[r2SCAN] ErTi4N6 (space group Cmcm): E_f = -1.9 eV per atom
[r2SCAN] Ca5Co3Si4O16 (space group P-1): E_f = -2.8 eV per atom
[r²SCAN+rVV10] In6Se7 (10-2) (space group P2_1/m): specific surface energy = 0.4 J m⁻²
[r2SCAN] TiVCu (001) (space group P4/nmm): H adsorption energy (r2SCAN) = -0.93 eV, *OH adsorption energy ΔE from r2SCAN = -1.951 eV, E_ads(H) − E_ads(OH) (r²SCAN) = 1.02 eV
[r²SCAN+rVV10] Li2Sn2S3 (space group C2/m): density = 3.86 g/cm³, E_compound − E_competing phases = 44 meV atom⁻¹, cohesive energy Ec = 3.66 eV per atom
[r²SCAN+U] MnZr7Mo8O32 (space group P1): magnetic moment = 0.4 μ_B/atom
[HSE06+D3] CaMg7In8Se16S4 (space group P3m1): E_f = -1.1 eV per atom
[r2SCAN] Ti4PbC3 (space group P63/mmc): V/N = 13 A^3/atom
[r2SCAN] double perovskite lanthanum nickel manganite (010) (space group P2_1/c): specific surface energy = 1.4 J m⁻²
[r2SCAN] Mg8ScIr7F48 (space group R-3): E_f = -2.6 eV per atom
[the study of a defect (r²SCAN+rVV10, against HSE06's band edges)] In8SbAs7 (space group F-43m), point defect S_i: formation energy of the defect with the Fermi level at mid-gap, under growth conditions that favour it = 2.20 eV, ΔEf of the interstitial (EF at mid-gap, μ of the pure element) = 1.13 eV
[HSE06] Bi3SbTe6 (space group P2_1/m): calculated smallest direct gap = 1.01 eV, calculated band gap with SOC = 0.55 eV